At the harmonic transition-state theory on r2SCAN+rVV10//rev-vdW-DF2 level, the reaction Al(C2H5)Cl* → AlCl* + C2H5* on Al/Cu-terminated η2-CuAl(001) (axes b < c < a) (remark: the same calculation in rev-vdW-DF2 missed its lab check on barriers) shows a log₁₀ of the forward rate constant kf (s⁻¹) at 200 °C of 4.5, a log₁₀ of the forward rate constant kf (s⁻¹) at 300 °C of 5.9, a log₁₀ of the forward rate constant kf (s⁻¹) at 400 °C of 6.8 and a log₁₀(k_−1/s⁻¹), reverse step, per site with θ = 1 for each reacting adsorbate, T = 300 °C of 7.1.
At the ωB97X-D3(BJ) level, the transition state of the gas-phase protolysis SiH(N(CH3)2)3 + HI → SiI(N(CH3)2)3 + H2 (singlet path) shows a d(H–H) of the forming bond of 0.87 Å and a Mayer bond order for the newly forming hydrogen–hydrogen bond of 0.53.
At the HSE level, the point defect V_Ti in anatase (titanium dioxide) (net spin 1 μB at charge -3 and 0 μB at charge -4) (remark: one charge is never the lowest (negative U); from an extrapolated curve; such values missed their lab check) shows a relaxation energy in charge state -3, from the equilibrium geometry of charge state -4 of 1.29 eV and a Huang–Rhys factor S for relaxation in charge state -3 from the geometry of charge state -4 of 27.
According to HSE, the C_O-Si_Al associate in corundum (alumina) (charge 0, spin 1/2, about C1 symmetry, nucleus: Al with 5 O at 1.86 to 2.04 Å and 1 C at 2.00 Å, 2.0 Å from the atom with the most spin) (remark: the isotropic part lacks core polarization) has a principal ²⁷Al hyperfine coupling of smallest magnitude of 27.5 MHz, an intermediate-magnitude principal component of A(²⁷Al) of 27.9 MHz and a largest-magnitude principal component of A(²⁷Al) of 43.0 MHz.
According to r2SCAN+rVV10, an N atom (in C10H24N3W; bonded to C and W, and to Mo of the surface) of reacted W(NtBu)2(NMe2)2 (split into C10H24N3W (on Mo) and C2H6N (on Mo)) on clean Mo(110) (coverage 0.65 per nm²) (remark: other products may be lower) has a bond distance R(N–C) of 1.49 Å, a bond distance R(N–W) of 1.92 Å, a r(N_ads–Mo_surf) of 2.10 Å and a z − z(top heavy atom of the adsorbate-free surface) of 2.3 Å.
At the rev-vdW-DF2 level, the band of the symmetric Mo-O stretch of O bonded to Hf and Mo (one mode per cell) at the reacting site before the step O-H* + O-MoO2Cl* → (O)2MoO2* + HCl (earlier: MoO2Cl2 binds at O-H and loses Cl as HCl) on (-111) facet of monoclinic HfO2 hydroxylated to 2.3 terminal and 2.3 bridging OH sites per nm² (1.3 nm² cell) (remark: other bonds also changed, which the equation doesn't show) shows a mean length of the bonds involved in the stretch of 1.770 Å.
According to r2SCAN ΔSCF on r2SCAN+rVV10 geometries, a surface O atom (bonded to H and Ta, and to Hf of the adsorbate; level with the adsorbate-free surface's top heavy atom) beside reacted Hf(NMe2)4 (turned into C8H26HfN4 (with H2 from the slab, on O)) on amorphous Ta2O5 bearing 4.7 OH groups per square nanometer (coverage 0.79 per nm²) (remark: its lab check passed, but had no case like this; one small patch, and a learned potential made the glass; the surface is metastable, as it has a lower form; other products may be lower) has a binding energy Eb of the oxygen 1s level with respect to the vacuum level of the surface without adsorbates (calibrated to one measured line) of 536.96 eV, an O 1s chemical shift referenced to the substrate's own O 1s line of 1.73 eV, an initial-state contribution to the O 1s core-level shift relative to the substrate peak of 0.60 eV and a final-state contribution to the O 1s core-level shift relative to the substrate peak of 1.13 eV.
According to r2SCAN+rVV10//rev-vdW-DF2, Al(N(CH3)2)(iPr-amd) adsorbed on Al-terminated Ni2Al3(10-11) (iPr-amd: N,N'-diisopropylacetamidinate) (remark: the same calculation in rev-vdW-DF2 missed its lab check) has a formation energy ΔEf with respect to solid aluminum and gaseous CH4, NH3 and H2 of 6.24 eV.
At the r2SCAN ΔSCF level, the Si_Al-V_Al associate in rhombohedral lanthanum aluminate (charge -2, atom: Si with 6 O at 1.71 to 1.84 Å, part of the defect) (remark: such values missed their lab check; the frozen core may make Si's shifts 10 to 20% too large) shows a Si 2p core-level binding energy shift relative to substitutional Si on the Al site in charge state +1 of -0.54 eV, an initial-state contribution to the Si 2p core-level shift relative to substitutional Si on the Al site in charge state +1 of -0.55 eV and a final-state contribution to the Si 2p core-level shift relative to Si on the Al site in charge state +1 of 0.01 eV.
According to harmonic transition-state theory on RPBE//rev-vdW-DF2, the reaction TiCpCl3* + SiI3* → TiCpCl2* + SiClI3* on Si-terminated C49-TiSi2(021) (axes a < c < b) (remark: an adsorbed state has a lower form, perhaps behind a barrier; the surface itself rearranges; an adsorbate has partly split; only an estimate, as no saddle converged; further bonds break past the saddle) has a common logarithm of the rate constant of the forward reaction in s⁻¹ per site, at 200 °C and unit coverages of 4.0, a common logarithm of the rate constant of the forward reaction in s⁻¹ per site, at 300 °C and unit coverages of 5.4 and a common logarithm of the rate constant of the forward reaction in s⁻¹ per site, at 400 °C and unit coverages of 6.4.
According to HSE06 ΔSCF, a C atom (bonded to 1 P at 1.83 Å and 3 Si at 1.94 to 2.02 Å; bonded to the added P; 1.2 Å into the 4H-SiC from the interface at the Si face (0001) of 4H-SiC) at a Si dangling bond (backed by three C) with P in place of the Si (charge +1; spin moment 1 μB; 0.8 Å into the 4H-SiC from the interface at the Si face (0001) of 4H-SiC) in a stack of atomistic model 3 of SiO2 on the basal planes of 4H-SiC (remark: atoms' shifts narrowly missed their lab check; one small model of the interface; the mean of any spin-split line) has a C 1s CLS vs. the same atom with the defect absent of 1.35 eV.
At the transition-state theory on r2SCAN+rVV10 level, the reaction O-AlMe2* + Me2NNH2 → O-AlMe(NHNMe2)* + CH4 (co-reactant's ligand exchange; following O-H* + AlMe3 → O-AlMe2* + CH4; the grafted Al is bonded to one O and one OH of the surface) on low-cristobalite SiO2(101) carrying 4.9 single (Q³) SiOH groups per 100 Å² (1.63 nm² cell) (remark: this method missed its lab check on barriers) shows a log10 k for the surface reaction of the adsorbed reactant (k in s⁻¹, 100 °C) of 2.9, a log10 k for the surface reaction of the adsorbed reactant (k in s⁻¹, 200 °C) of 4.8, a log10 k for the surface reaction of the adsorbed reactant (k in s⁻¹, 300 °C) of 6.0 and a log10 k for the surface reaction of the adsorbed reactant (k in s⁻¹, 400 °C) of 6.8.